a shorted capacitor of polar (Pca21) HfO2 (001) between W(110) electrodes (8 cation planes thick, bcc W strained to fit the film, abrupt single-domain model, polarization counted from cubic fluorite, with 1/2 O removed and 1/2 N added for each outermost cation at its top interface, polarized toward the top interface) was studied in r2SCAN+rVV10 (remark: not checked against measurements), where its ratio of the out-of-plane polarization in the middle of the film to that of the bulk equals 94 %. inward diffusion of N at the Al/Ni-terminated NiAl(110) surface (the most weakly bound atom of an adsorbed layer of 5.7 N atoms/nm² (4 per cell), with the others left on the surface, from its most stable site up to 2.15 Å deep to that 2.15 to 4.3 Å deep) was studied in r2SCAN+rVV10 + harmonic transition-state theory on rescaled rev-vdW-DF2 geometries and vibrations (remark: not checked against measurements), where its decadic logarithm of the 200 °C rate coefficient in s⁻¹ equals 12.1, its decadic logarithm of the 300 °C rate coefficient in s⁻¹ equals 12.3 and its decadic logarithm of the 400 °C rate coefficient in s⁻¹ equals 12.4. The P_O defect in bixbyite In2O3 (space group Ia-3, #206) (charge +3, P relaxed off the site, like an interstitial beside a vacancy, no free-carrier scattering, 1e20 defects/cm³) was studied in HSE06 (partly with r2SCAN force constants) + T-matrix and Boltzmann transport (remark: the same calculation in r2SCAN missed its lab check on dopants that give free carriers), where its lattice thermal conductivity κ_L at 300 K in the mass-only approximation for defect scattering equals 12.7 W m⁻¹ K⁻¹. A C atom (in C2H6N; bonded to 3 H and N; one of 2 alike) of the adsorbed product of the step Hf(NMe2)4 → Hf(NMe2)3* + NMe2* on W(110), with half a layer of O in threefold hollows (2×1) (coverage 0.88 per nm²) was studied in r2SCAN on r2SCAN+rVV10 geometries (remark: the product may have lower forms), where its ground-state QTAIM charge of C equals 0.32 e, its atoms-in-molecules (AIM) charge on C with the core vacancy present and its charge counted equals -0.78 e, its core-hole-induced increase in the adsorbate's Bader electron count (overestimates CT) equals 0.50 and its spread of the C 1s initial-state shifts across like atoms (highest minus lowest) equals 0.17 eV.